Task: estimate the r2SCAN result for Mn1 Pt2 Si1 [Cmcm].
Answer: absorption of a small sphere in water (400 to 700 nm) 13 μm²/μm³ and absorption of a small sphere in water (700 to 1350 nm) 6.3 μm²/μm³

Task: estimate the r2SCAN result for CaAu7In2Si2 [C2/m].
Answer: absorption of a small sphere in water (400 to 700 nm) 18 μm²/μm³ and absorption of a small sphere in water (700 to 1350 nm) 4.7 μm²/μm³

Q: What does r2SCAN give for Bi1 In9 Mg2 [P4/mmm]?
A: The absorption of a small sphere in water (400 to 700 nm) is 4.1 μm²/μm³ and the absorption of a small sphere in water (700 to 1350 nm) is 1.1 μm²/μm³.

Q: What does r2SCAN give for Ni1 Rh1 Ta2 [I4/mmm]?
A: The absorption of a small sphere in water (400 to 700 nm) is 13 μm²/μm³ and the absorption of a small sphere in water (700 to 1350 nm) is 4.2 μm²/μm³.

Q: What does r2SCAN give for Al1 In2 Zr1 [I-4m2]?
A: The absorption of a small sphere in water (400 to 700 nm) is 7.5 μm²/μm³ and the absorption of a small sphere in water (700 to 1350 nm) is 4.5 μm²/μm³.

Task: estimate the r2SCAN result for Ba1 Pd4 Si4 [I4/m].
Answer: absorption of a small sphere in water (400 to 700 nm) 10 μm²/μm³ and absorption of a small sphere in water (700 to 1350 nm) 3.7 μm²/μm³

Q: What does r2SCAN+rVV10 give for Au1 Ca2 Sb1 [Amm2]?
A: The absorption of a small sphere in water (400 to 700 nm) is 11 μm²/μm³ and the absorption of a small sphere in water (700 to 1350 nm) is 3.7 μm²/μm³.

Q: What does r2SCAN give for fcc La [Fm-3m]?
A: The absorption of a small sphere in water (400 to 700 nm) is 13 μm²/μm³ and the absorption of a small sphere in water (700 to 1350 nm) is 2.8 μm²/μm³.

Q: What does r2SCAN give for Ag1 La1 Pd1 Y1 [F-43m]?
A: The absorption of a small sphere in water (400 to 700 nm) is 24 μm²/μm³ and the absorption of a small sphere in water (700 to 1350 nm) is 11 μm²/μm³.

Q: What does r2SCAN give for Al1 Ga3 Hf3 [Cmcm]?
A: The absorption of a small sphere in water (400 to 700 nm) is 14 μm²/μm³ and the absorption of a small sphere in water (700 to 1350 nm) is 6.3 μm²/μm³.

Task: estimate the r2SCAN result for Hf1 Ni4 Ti1 [F-43m].
Answer: absorption of a small sphere in water (400 to 700 nm) 14 μm²/μm³ and absorption of a small sphere in water (700 to 1350 nm) 2.5 μm²/μm³

Task: estimate the r2SCAN+rVV10 result for Au1 Bi1 Zn1 [R-3m].
Answer: absorption of a small sphere in water (400 to 700 nm) 14 μm²/μm³ and absorption of a small sphere in water (700 to 1350 nm) 2.1 μm²/μm³

Task: estimate the r2SCAN result for Al3 Mo12 Si1 [Pmmm].
Answer: absorption of a small sphere in water (400 to 700 nm) 9.2 μm²/μm³ and absorption of a small sphere in water (700 to 1350 nm) 3.4 μm²/μm³

Q: What does r2SCAN give for Ag4 Au1 Zn2 [Pbam]?
A: The absorption of a small sphere in water (400 to 700 nm) is 19 μm²/μm³ and the absorption of a small sphere in water (700 to 1350 nm) is 2.9 μm²/μm³.

Task: estimate the r2SCAN result for Hf2 Si4 W3 [P21/c].
Answer: absorption of a small sphere in water (400 to 700 nm) 15 μm²/μm³ and absorption of a small sphere in water (700 to 1350 nm) 4.9 μm²/μm³

Q: What does r2SCAN give for Ga4 Ir1 Rh2 Y1 [R-3m]?
A: The absorption of a small sphere in water (400 to 700 nm) is 17 μm²/μm³ and the absorption of a small sphere in water (700 to 1350 nm) is 5.6 μm²/μm³.

Q: What does r2SCAN+rVV10 give for Ag2 Ca3 Sb4 Zn2 [P-3m1]?
A: The absorption of a small sphere in water (400 to 700 nm) is 6.9 μm²/μm³ and the absorption of a small sphere in water (700 to 1350 nm) is 0.50 μm²/μm³.

Task: estimate the r2SCAN result for Cu4SnSb [F-43m].
Answer: absorption of a small sphere in water (400 to 700 nm) 10 μm²/μm³ and absorption of a small sphere in water (700 to 1350 nm) 3.9 μm²/μm³

Q: What does r2SCAN+rVV10 give for Au1 Ba1 Bi2 [Cmcm]?
A: The absorption of a small sphere in water (400 to 700 nm) is 17 μm²/μm³ and the absorption of a small sphere in water (700 to 1350 nm) is 8.2 μm²/μm³.

Task: estimate the r2SCAN result for Ge3 Ni1 Sc3 [C2/m].
Answer: absorption of a small sphere in water (400 to 700 nm) 14 μm²/μm³ and absorption of a small sphere in water (700 to 1350 nm) 7.1 μm²/μm³

Q: What does r2SCAN+rVV10 give for Zr4PTe5 [C2/m]?
A: The absorption of a small sphere in water (400 to 700 nm) is 17 μm²/μm³ and the absorption of a small sphere in water (700 to 1350 nm) is 4.5 μm²/μm³.

Q: What does r2SCAN+rVV10 give for Ge1 Sb3 Se2 Y6 [C2/m]?
A: The absorption of a small sphere in water (400 to 700 nm) is 13 μm²/μm³ and the absorption of a small sphere in water (700 to 1350 nm) is 4.5 μm²/μm³.

Task: estimate the r2SCAN result for Cu1 Pd2 Y4 [R-3m].
Answer: absorption of a small sphere in water (400 to 700 nm) 33 μm²/μm³ and absorption of a small sphere in water (700 to 1350 nm) 6.5 μm²/μm³

Q: What does r2SCAN give for Cu9 Dy2 Mn3 P7 [P-6]?
A: The absorption of a small sphere in water (400 to 700 nm) is 12 μm²/μm³ and the absorption of a small sphere in water (700 to 1350 nm) is 3.2 μm²/μm³.

Task: estimate the r2SCAN result for Ca4 Ga1 Mg1 [C2/c].
Answer: absorption of a small sphere in water (400 to 700 nm) 53 μm²/μm³ and absorption of a small sphere in water (700 to 1350 nm) 5.6 μm²/μm³

Q: What does r2SCAN give for Ba1 Mg2 Sr1 [P4/mmm]?
A: The absorption of a small sphere in water (400 to 700 nm) is 31 μm²/μm³ and the absorption of a small sphere in water (700 to 1350 nm) is 9.9 μm²/μm³.

Q: What does r2SCAN give for γ-Cu5Zn8?
A: The absorption of a small sphere in water (400 to 700 nm) is 11 μm²/μm³ and the absorption of a small sphere in water (700 to 1350 nm) is 2.5 μm²/μm³.

Q: What does r2SCAN give for LaRu3Si7 [R-3c]?
A: The absorption of a small sphere in water (400 to 700 nm) is 8.3 μm²/μm³ and the absorption of a small sphere in water (700 to 1350 nm) is 6.5 μm²/μm³.

Q: What does r2SCAN give for Co2 La1 Ti2 [I4/mmm]?
A: The absorption of a small sphere in water (400 to 700 nm) is 12 μm²/μm³ and the absorption of a small sphere in water (700 to 1350 nm) is 4.3 μm²/μm³.

Task: estimate the r2SCAN result for Au1 Ba1 Sn2 [Cmcm].
Answer: absorption of a small sphere in water (400 to 700 nm) 12 μm²/μm³ and absorption of a small sphere in water (700 to 1350 nm) 6.1 μm²/μm³

Task: estimate the r2SCAN result for Yb2Au3Sn2 [R-3m].
Answer: absorption of a small sphere in water (400 to 700 nm) 17 μm²/μm³ and absorption of a small sphere in water (700 to 1350 nm) 4.8 μm²/μm³

Q: What does r2SCAN give for Ag1 Al4 Ca1 [Cmcm]?
A: The absorption of a small sphere in water (400 to 700 nm) is 10 μm²/μm³ and the absorption of a small sphere in water (700 to 1350 nm) is 3.7 μm²/μm³.